Calculated properties

[BLYP+D3] Br2Li2ORb2 [#139]: enthalpy of formation = -1.94 eV per atom
[PBEsol] GeMg4Rh2Sn [#187]: enthalpy of formation = -0.46 eV per atom
[PBEsol] Ta3Nb3Pt2 [Pmm2]: enthalpy of formation = -0.43 eV per atom
[HSE06] GaIr2Sc3 [#123]: enthalpy of formation = -1.05 eV per atom
[PBEsol] Ga2InSb3 [#12]: enthalpy of formation = -0.02 eV per atom
[SCAN+rVV10] Br2Pb2Se [#166]: enthalpy of formation = -0.89 eV per atom
[r2SCAN] AuMgSi2Sr [#119]: enthalpy of formation = -0.52 eV per atom
[HSE06] GaPtTa [#194]: enthalpy of formation = -0.65 eV per atom
[SOGGA] IrLaZn [#187]: enthalpy of formation = -0.42 eV per atom
[HSE06] antimony pentoxide [#15]: enthalpy of formation = -1.24 eV per atom [experiment: formation enthalpy -971.9 kJ/mol (298 K)]
[HSE06] TaPt6Si4 [P-6m2]: enthalpy of formation = -0.70 eV per atom
[optB88-vdW] AsSb2Sc4Te [#65] (remark: doubtful: it includes the strain energy of another functional's geometry): enthalpy of formation = -1.19 eV per atom